{"compound": "Pb2HgF6 (lead mercury fluoride)", "space_group": "Immm", "method": "r2SCAN meta-GGA", "calculated smallest valence-to-conduction band gap at the same k-point [eV]": 3.388}
{"compound": "Co3CuO (cobalt copper oxide)", "space_group": "Pm-3m", "method": "r2SCAN meta-GGA", "V/N [Å3/atom]": 10.5}
{"compound": "Si3C", "space_group": "Cmcm", "method": "GFN1-xTB (tight binding)", "DOS within ~0.4 eV of EF [states/eV per atom]": 0.110}
{"compound": "Hf3Ta2S2Se8", "space_group": "P1", "system": "Br_{Se} (site 1 of 8), 1 out of 16", "method": "rVV10", "DOS within ~0.4 eV of EF [states/eV per atom]": 0.281}
{"compound": "Mn3Pt2Ni5", "space_group": "Pmmm", "system": "(110) surface, 6.3 Å film", "method": "r2SCAN meta-GGA", "total magnetic moment per atom [Bohr magnetons per atom]": 1.71}
{"compound": "RbCdInBr6 (rubidium cadmium indium bromide)", "space_group": "P312", "method": "DFT (PBEsol)", "Voigt–Reuss–Hill shear modulus [GPa]": 5.04, "polycrystalline Young's modulus (Hill) [GPa]": 13.43, "elastic stiffness constant C11 [GPa]": 28.50, "elastic stiffness constant C12 [GPa]": 15.05, "elastic stiffness constant C13 [GPa]": 9.85, "elastic stiffness constant C33 [GPa]": 11.81}
{"compound": "HfPtPd2Te8 (hafnium platinum palladium telluride)", "space_group": "P3m1", "system": "Te_{i}⁰, 36-atom simulation cell", "method": "r2SCAN meta-GGA", "DOS within ~0.4 eV of EF [states/eV per atom]": 0.382}
{"compound": "Fe-Ni-Al compound Fe5NiAl6", "space_group": "Cmmm", "system": "(010)-oriented surface, film 6.0 angstroms in thickness", "method": "HSE06 hybrid DFT", "remark": "doubtful", "work function φ [eV]": 4.67}
{"compound": "LaAl3O6 (lanthanum aluminum oxide)", "space_group": "C2/c", "system": "(001)-oriented surface, film 10.9 angstroms in thickness", "method": "MS1", "electron affinity [eV]": 1.86}
{"compound": "Rh-Co compound Rh7Co", "space_group": "Fm-3m", "system": "V_{Co}⁰, 32-atom simulation cell", "method": "HISS", "remark": "not the ground state; doubtful", "total magnetization of the cell [μ_B]": 23.94}
{"compound": "TaNb2C3", "space_group": "P4/nmm", "system": "(100) surface, 7.9 Å film", "method": "SG4", "work function φ [eV]": 3.71}
{"compound": "HgAl2SeTe3", "space_group": "P1", "method": "DFT (PBEsol)", "calculated widest DOS gap near the Fermi level EF [eV]": 1.155, "calculated ε(lowest unoccupied) − ε(highest occupied) [eV]": 1.155}
{"compound": "SrSn2Se3", "space_group": "Pmc21", "method": "HSE06 hybrid DFT", "unit-cell parameter a [Å]": 4.074, "b-axis lattice constant [Å]": 11.17, "c-axis lattice parameter [Å]": 7.570, "ρ [g cm⁻³]": 5.418, "⟨dNN⟩ [Å]": 2.833, "minimum distance between any two atoms [Å]": 2.690}
{"compound": "Mg2ZnS2Se(110) surface", "space_group": "Cmc2_1", "system": "film 18.0 angstroms in thickness", "method": "HISS", "calculated energy band gap [eV]": 4.39}
{"compound": "CdInGaSiAs4", "space_group": "I-4", "method": "vdW-DF3-opt2", "mixing energy relative to CdIn2SiAs4 and CdGa2SiAs4 in the I-42m structure [meV per atom]": -1.506}
{"compound": "Sr-La-Ga compound SrLaGa2", "space_group": "P-1", "system": "Ga_{La}⁰, vs. pure elements, 32 atoms/cell", "method": "HSE06 hybrid DFT", "remark": "doubtful: it includes the strain energy of another functional's geometry", "formation enthalpy [eV]": 1.68}